| Formula | Symmetry | Case | Theory | Remark | Result |
|---|---|---|---|---|---|
| Pt5Zn4Ga | P4/mmm | - | PET-MAD-S 1.6 (machine-learned potential) | - | elastic constant C44 71.53 GPa; Poisson's ratio (Hill average) 0.353; longitudinal speed of sound in a polycrystal 4.092 km/s; transverse speed of sound in a polycrystal 1.949 km/s; elastic Debye temperature 268.9 K |
| AlAu4MgZn2 | #166 | Ge dopant on an Al site, 1 in 4 | PBEsol | - | substitution energy 1.28 eV |
| (010)-oriented anticotunnite magnesium silicide surface | - | 6.3 Å film | HSE06 | - | work function 4.41 eV |
| HfScZr6 | #38 | Nb dopant on a Hf site, 1 in 4 | r2SCAN+D3(BJ)-ATM | - | density of states within about 0.4 eV of the Fermi level 0.885 states/eV per atom |
| AlNSc2 | #194 | C dopant on a N site, 25% C | PBEsol | - | density of states within about 0.4 eV of the Fermi level 0.604 states/eV per atom |
| nickel perrhenate (NiRe2O8) | #164 | - | rVV10 | - | volume 15.5 Å³/atom |
| NiAuIn2 | P-3m1 | (10-10) surface, 3.6 Å film | r2SCAN | - | theoretical band gap 0.00 eV |
| (010)-oriented Pd4Te surface | #43 | 13.2 Å film | r2SCAN | - | theoretical band gap 0.00 eV |
| AlAu4Ti4Tl3 | #215 | - | r2SCAN | - | formation energy -0.22 eV/atom |
| (11-20)-oriented CuKTe surface | #194 | 4.4 Å film | HSE06 | - | theoretical smallest direct gap 2.792 eV |
| Ba2SSe3Zn2 | #6 | - | MACE-MPA-0 (machine-learned potential) | - | transverse speed of sound in a polycrystal 1.652 km/s; elastic Debye temperature 166.1 K |
| (11-20)-oriented F6GaIn surface | #148 | 5.2 Å film | r2SCAN+D3(BJ)-ATM | - | surface energy 0.90 J/m2 |
| B2Rh3Sc | #191 | - | LDA | - | density of states within about 0.4 eV of the Fermi level 0.460 states/eV per atom |
| Ti2Pt9In | P4/mmm | neutral Pt vacancy (site 3 of 4), 24-atom cell | r2SCAN | - | density of states within about 0.4 eV of the Fermi level 0.431 states/eV per atom |
| AuK3Se2 | #167 | neutral Au vacancy, 24-atom cell | HSE06 | - | theoretical widest gap near the Fermi level 2.069 eV; theoretical gap between filled and empty levels 0.841 eV; net spin moment of the cell 1 μB |
| Ca2PoTe | P4/mmm | - | PET-MAD-S 1.6 (machine-learned potential) | - | shear modulus (Hill average) 25.94 GPa; Young's modulus (Hill average) 63.83 GPa; energy of mixing from CaPo and CaTe in the Fm-3m structure 3.502 meV/atom; Poisson's ratio (Hill average) 0.231; longitudinal speed of sound in a polycrystal 3.791 km/s; transverse speed of sound in a polycrystal 2.244 km/s |
| (11-20)-oriented IrRu3 surface | #187 | 6.7 Å film | HSE06 | - | work function 4.57 eV |
| Al5PSb4 | R3m | - | PET-OMAD-S+D3(BJ) (machine-learned potential) | - | lowest optical phonon at the zone centre (negative if imaginary) 36.50 cm⁻¹ |
| GaAl4P2As3 | Imm2 | - | PBEsol | without LO-TO splitting | highest zone-center phonon frequency 437 cm-1 |
| CrNiP2Sr | #119 | - | MACE-MPA-0 (machine-learned potential) | - | bulk modulus 56 GPa |
| CaRuSn | P4/nmm | (100) surface, 9.0 Å film | HISS | doubtful: it includes the strain energy of another functional's geometry | surface energy 1.30 J/m2 |
| GaZnZr4 | #124 | - | PET-MAD-S 1.6 (machine-learned potential) | - | formation energy -0.40 eV/atom |
| (110)-oriented Rh5V4 surface | #139 | 11.3 Å film | r2SCAN | - | surface energy 2.67 J/m2 |
| (110)-oriented Au3Mg2Ti surface | #123 | 6.7 Å film | PBEsol | - | density of states within about 0.2 eV of the Fermi level 0.692 states/eV per atom; largest spin moment on one atom 0.291 μB |